Simulation summary

| Formula | Space group | Theory | Static εr | measured |
|---|---|---|---|---|
| tetragonal Ga1 O6 Sb1 Sr2 | I4/m | r2SCANh | 17.0 | Ga1 O6 Sb1 Sr2 (tetragonal): static permittivity 12.7 (at 1 MHz) |